Calculated properties

HSE06 on r²SCAN geometries gives an O atom (bonded to 1 In and 2 Ga; 2.74 Å from the defect) at an O vacancy holding one H (charge -1; as H on metal; the missing O was bonded to 2 Ga and 1 Zn; nearest metals Ga at 1.6 Å, Zn at 1.6 Å, Ga at 1.9 Å, Zn at 3.6 Å and Ga at 3.8 Å) in InGaZnO4 in the amorphous phase (remark: such values missed their lab check; a learned potential made the glass; metals trap two of the electrons, and in HSE06 such forms are almost never as stable as charge +1; includes a lasting rearrangement of the glass) a ¹⁷O NMR quadrupolar coupling parameter C_Q of 6.04 MHz.